the wurtzite BP (10-10) surface (13.9 Å slab) was studied in DFT (PBE), where its conduction band minimum below the vacuum level equals 4.45 eV.
the Li1 P5 (100) surface [Pna21, orthorhombic] (10.5 Å slab) was studied in DFT (PBE), where its conduction band minimum below the vacuum level equals 3.92 eV.
the F1 N1 Sr1 Zn1 (100) surface [P4/nmm, tetragonal] (7.3 Å slab) was studied in DFT (PBE), where its conduction band minimum below the vacuum level equals 3.51 eV.
the theta-Al2O3 (100) surface (11.6 Å slab) was studied in RPBE, where its conduction band minimum below the vacuum level equals 2.47 eV. In the lab, Al2O3 (amorphous) shows an electron affinity of 3 eV.
Within r2SCAN+rVV10, a sheet of Sb2GaP2As [Cm] (1 layer) (remark: doubtful) is found to have a conduction band minimum below the vacuum level of 3.73 eV.
A slab model of the (001) surface of Fe1 S2 (roughly 8 Å in thickness, outermost S sites occupied by Te) was studied in DFT (PBEsol), where its conduction band minimum below the vacuum level equals 4.36 eV.
Within PW91, the (0001) surface of α-quartz SiO2 [P3221] (7.3 Å film) is found to have a conduction band minimum below the vacuum level of 4.85 eV. In experiments on SiO2 (amorphous), the electron affinity is 0.9 eV (298 K).
Within DFT (r2SCAN), the (100) surface plane of neighborite (NaMgF3) (5.5 Å slab) is found to have a conduction band minimum below the vacuum level of 1.50 eV.
The (10-11) surface of ilmenite-type LiNbO3 [R-3] (17.3 Å film) was studied in vdW-DF2, where its conduction band minimum below the vacuum level equals 4.07 eV. When LiNbO3 (R3c) is measured, the electron affinity is 1.5 eV.
Within DFT (PBEsol), the O4 Ti1 Zr1 (010) surface [P2/c, monoclinic] (11.0 Å slab) is found to have a conduction band minimum below the vacuum level of 3.04 eV.
A free-standing 2D crystal of Ge3 H1 (H → F in the outermost H layer) was studied in DFT (PBEsol), where its conduction band minimum below the vacuum level equals 6.84 eV.
A free-standing 2D crystal of Bi1 S1 Sb1 Te2 [R3m, rhombohedral] (layer count 3) was studied in PBE+D3(BJ) (remark: doubtful), where its conduction band minimum below the vacuum level equals 4.41 eV.
A (010) film of PbTe (about 8 Å thick, with Se for the outermost Te) was studied in WC, where its conduction band minimum below the vacuum level equals 4.36 eV.
the F1 Hf1 N1 (100) surface [Pmn21, orthorhombic] (5.0 Å slab) was studied in HSEsol, where its conduction band minimum below the vacuum level equals 3.44 eV.
the Ge1 Se1 Sn2 Te2 (11-20) surface [P3m1, trigonal] (4.3 Å slab) was studied in DFT (PBE), where its conduction band minimum below the vacuum level equals 3.83 eV.
the Al1 In2 N3 (010) surface [Imm2, orthorhombic] (10.2 Å slab) was studied in DFT (PBE), where its conduction band minimum below the vacuum level equals 4.37 eV.
A slab model of the (110) surface of Pb1 S1 (roughly 8 Å in thickness, outermost Pb sites occupied by Sn) was studied in DFT (LDA), where its conduction band minimum below the vacuum level equals 4.13 eV.
A sheet of PtSSe [P21/m] (3 layers) was studied in PBE+D3(BJ), where its conduction band minimum below the vacuum level equals 4.78 eV.
A (010) film of SnO2 (about 12 Å thick) was studied in DFT (PBE), where its conduction band minimum below the vacuum level equals 6.35 eV.
the M'-YTaO4 (010) surface [P2/c, monoclinic] (5.5 Å slab) was studied in DFT (PBE), where its conduction band minimum below the vacuum level equals 2.90 eV.
the Ba1 Li2 Si1 (100) surface [Pmmn, orthorhombic] (4.7 Å slab) was studied in PW91, where its conduction band minimum below the vacuum level equals 1.28 eV.
Within PBE+D3, the Cd1 Mg3 O6 Zn2 (10-10) surface [P31m, trigonal] (10.0 Å slab) is found to have a conduction band minimum below the vacuum level of 4.17 eV.
Within HSE06+D3(BJ), the Cd2 S3 Zn1 (11-20) surface [P3m1, trigonal] (6.1 Å slab) is found to have a conduction band minimum below the vacuum level of 3.66 eV.
the In1 P1 (110) surface (6.2 Å slab) was studied in HSE06@PBE, where its conduction band minimum below the vacuum level equals 4.44 eV. As measured, it has an electron affinity of 4.38 eV (single crystal, (110) face, photoelectric threshold minus gap).